DFT results

PBEsol on r2SCAN+rVV10 geometries predicts that Sr-site-substituted SrTiO3 in the perovskite structure (3 Ba per 4 f.u.) (lowest arrangement found, (001) film at +1% biaxial strain, space group Pmm2, pseudocubic axes a ≤ b) (remark: this method missed its lab check; for one orientation of the dopants) has an optical permittivity along a of 5.77, an optical permittivity along b of 5.77 and an optical permittivity along c of 6.26. PBEsol on r2SCAN+rVV10 geometries predicts that aluminum- and phosphorus-doped TiO2 anatase (1 Al and 1 P in place of titanium in 8 formula units) (lowest in energy of the arrangements tried, cell shape and volume relaxed, space group P1, parent anatase cell axes with a ≤ b) (remark: this method missed its lab check) has an optical permittivity along a of 5.70, an optical permittivity along b of 5.30 and an optical permittivity along c of 5.15. DFT (PBEsol) gives a perovskite SrHfO3 supercell of 8 formula units with 1 Hf replaced by Sc and another 1 by Ta (most stable configuration found, fully relaxed, P-1 symmetry, pseudocubic a ≤ b ≤ c) (remark: the same calculation in PBEsol on the r2SCAN+rVV10 structure missed its lab check) an optical permittivity along a of 4.49, an optical permittivity along b of 4.53 and an optical permittivity along c of 4.53. DFT (PBEsol) gives perovskite CaTiO3 with 2 Hf for Ti in 8 formula units (one quasi-random cell, stress-free, space group P21, pseudocubic axes a ≤ b ≤ c) (remark: the same calculation in PBEsol on the r2SCAN+rVV10 structure missed its lab check) an optical permittivity along a of 5.68, an optical permittivity along b of 5.60 and an optical permittivity along c of 5.48. DFT (PBEsol) gives NaCl-type MgO with 4 Be substituted for Mg per 16 formula units (1 SQS cell, (001) film, biax. strain +2%, sp. gr. P1, a_pc ≤ b_pc) (remark: the same calculation in PBEsol on the r2SCAN+rVV10 structure missed its lab check) an optical permittivity along a of 3.21, an optical permittivity along b of 3.22 and an optical permittivity along c of 3.17. DFT-LDA predicts that Ti-site-substituted CaTiO3 in the perovskite structure (3 Sn per 8 f.u.) (single SQS, zero stress, space group P1, pseudocubic axes with a ≤ b ≤ c) (remark: the same calculation in PBEsol on the r2SCAN+rVV10 structure missed its lab check) has an optical permittivity along a of 5.34, an optical permittivity along b of 5.35 and an optical permittivity along c of 5.24. DFT (PBEsol) gives anatase TiO2 ((101) film at -3% biaxial strain, space group C2/m, the ideal anatase cell's axes) (remark: the same calculation in PBEsol on the r2SCAN+rVV10 structure missed its lab check) an optical permittivity along a of 6.46, an optical permittivity along b of 7.07 and an optical permittivity along c of 6.14. DFT-LDA gives rutile TiO2 with 1 Mg for Ti and 1 W for Ti in 8 formula units (lowest arrangement found, stress-free, space group P1, the ideal rutile cell's axes a ≤ b) (remark: the same calculation in PBEsol on the r2SCAN+rVV10 structure missed its lab check) an optical permittivity along a of 6.79, an optical permittivity along b of 6.80 and an optical permittivity along c of 7.36. DFT-LDA predicts that Al-doped rutile TiO2 with 2 Al replacing Ti and 1 O vacancy per 16 formula units (lowest-energy configuration found, (100) film under +1% biaxial strain, space group P1, ideal rutile axes) (remark: the same calculation in PBEsol on the r2SCAN+rVV10 structure missed its lab check; the rutile cell can't hold a distortion that may lower it) has an optical permittivity along a of 6.23, an optical permittivity along b of 6.37 and an optical permittivity along c of 7.73. DFT-LDA predicts that the perovskite modification of GdScO3 ((001) film at +3% biaxial strain, space group Cc, pseudocubic axes a ≤ b) (remark: the same calculation in PBEsol on the r2SCAN+rVV10 structure missed its lab check) has an optical permittivity along a of 4.73, an optical permittivity along b of 4.73 and an optical permittivity along c of 4.71. PBEsol on r2SCAN+rVV10 geometries predicts that TiO2 in the rutile structure ((101) film strained 50% of the way to the lattice of IrO2, space group P21/c, the ideal rutile cell's axes) (remark: this method missed its lab check) has an optical permittivity along a of 7.50, an optical permittivity along b of 7.37 and an optical permittivity along c of 8.83. DFT (PBEsol) gives anatase TiO2 with 1 Zn for Ti and 1 O vacancy in 12 formula units (lowest arrangement found, stress-free, space group Cm, the ideal anatase cell's axes a ≤ b) (remark: the same calculation in PBEsol on the r2SCAN+rVV10 structure missed its lab check) an optical permittivity along a of 6.37, an optical permittivity along b of 5.86 and an optical permittivity along c of 5.89. DFT (PBEsol) gives a rutile TiO2/HfO2 (001) superlattice (7 and 1 cation planes in turn, stress-free, space group Pmna, the ideal rutile cell's axes a ≤ b) (remark: the same calculation in PBEsol on the r2SCAN+rVV10 structure missed its lab check) an optical permittivity along a of 6.69, an optical permittivity along b of 6.69 and an optical permittivity along c of 7.99. DFT-LDA gives perovskite SrTiO3 ((110) film at +0.5% biaxial strain, space group Cc, pseudocubic axes a ≤ b) (remark: the same calculation in PBEsol on the r2SCAN+rVV10 structure missed its lab check; its symmetry isn't settled) an optical permittivity along a of 6.32, an optical permittivity along b of 6.32 and an optical permittivity along c of 6.35. DFT (PBEsol) gives perovskite SmScO3 (stress-free, space group Pnma, pseudocubic axes a ≤ b ≤ c) (remark: the same calculation in PBEsol on the r2SCAN+rVV10 structure missed its lab check) an optical permittivity along a of 4.72, an optical permittivity along b of 4.98 and an optical permittivity along c of 4.98. DFT (PBEsol) predicts that rutile TiO2 with 1 Ti replaced by P and 1 O by N in a supercell of 8 formula units (most stable of the configurations tested, unstressed P1 structure, axes as in ideal rutile with a ≤ b) (remark: the same calculation in PBEsol on the r2SCAN+rVV10 structure missed its lab check) has an optical permittivity along a of 6.22, an optical permittivity along b of 6.68 and an optical permittivity along c of 7.93. DFT (PBEsol) predicts that perovskite SrHfO3 with 2 Y for Hf and 1 O vacancy in 8 formula units (lowest arrangement found, stress-free, space group Pm, pseudocubic axes a ≤ b ≤ c) (remark: the same calculation in PBEsol on the r2SCAN+rVV10 structure missed its lab check) has an optical permittivity along a of 4.36, an optical permittivity along b of 4.32 and an optical permittivity along c of 4.32. PBEsol on r2SCAN+rVV10 geometries gives Pb-doped rutile TiO2 with 1 Pb replacing Ti and 1 O vacancy per 16 formula units (most stable configuration found, cell and ions fully relaxed, Cm symmetry, ideal rutile axes (a ≤ b)) (remark: this method missed its lab check; the rutile cell is partly reconstructed; the rutile cell can't hold a distortion that may lower it) an optical permittivity along a of 6.91, an optical permittivity along b of 6.91 and an optical permittivity along c of 8.15. DFT-LDA gives perovskite SrTiO3 with 2 Nb substituting for Ti and 1 Sr vacancy per 8 formula units (lowest-energy config. found, stress = 0, SG P2, pseudocubic a ≤ b ≤ c) (remark: the same calculation in PBEsol on the r2SCAN+rVV10 structure missed its lab check) an optical permittivity along a of 6.14, an optical permittivity along b of 6.19 and an optical permittivity along c of 5.97. r2SCAN+rVV10 predicts that rutile TiO2 with 3 Sn for Ti in 8 formula units (one quasi-random cell, stress-free, space group Imm2, the ideal rutile cell's axes a ≤ b) (remark: not checked against measurements; functionals give different space groups; from finite fields, so perhaps 2-3% low) has an optical permittivity along a of 5.16, an optical permittivity along b of 5.16 and an optical permittivity along c of 6.03. DFT (PBEsol) gives a rutile TiO2/SiO2 (001) superlattice (1 and 1 cation planes in turn, stress-free, space group Cmmm, the ideal rutile cell's axes a ≤ b) (remark: the same calculation in PBEsol on the r2SCAN+rVV10 structure missed its lab check) an optical permittivity along a of 5.27, an optical permittivity along b of 5.27 and an optical permittivity along c of 6.56. DFT (PBEsol) predicts that the Ruddlesden-Popper phase Sr2TiO4 ((001) film at -3% biaxial strain, space group Cmce, the ideal Ruddlesden-Popper cell's axes a ≤ b) (remark: the same calculation in PBEsol on the r2SCAN+rVV10 structure missed its lab check) has an optical permittivity along a of 5.22, an optical permittivity along b of 5.22 and an optical permittivity along c of 4.77. DFT (PBEsol) predicts that anatase TiO2 co-doped with 1 Ba on Ti and 2 F on O sites per 8 formula units (lowest-energy configuration found, relaxed to zero stress, space group P-42m, parent anatase axes with a ≤ b) (remark: the same calculation in PBEsol on the r2SCAN+rVV10 structure missed its lab check) has an optical permittivity along a of 5.58, an optical permittivity along b of 5.58 and an optical permittivity along c of 5.39. DFT-LDA gives a perovskite cell of 4 SrTiO3 units with co-substitution of 1 Sr by La and 1 Ti by Al (lowest arrangement found, (111) film at -2% biaxial strain, space group P1, pseudocubic axes a ≤ b ≤ c) (remark: the same calculation in PBEsol on the r2SCAN+rVV10 structure missed its lab check; for one orientation of the dopants) an optical permittivity along a of 5.62, an optical permittivity along b of 5.76 and an optical permittivity along c of 5.70.